{"compound": "orthorhombic Au4Sb", "space_group": "Imma", "method": "r2SCAN", "formation energy [eV per atom]": 0.12}
{"compound": "triclinic BaO6H4", "space_group": "P1", "method": "HSE06", "theoretical least direct gap [eV]": 5.25, "theoretical band gap with spin-orbit coupling [eV]": 5.15}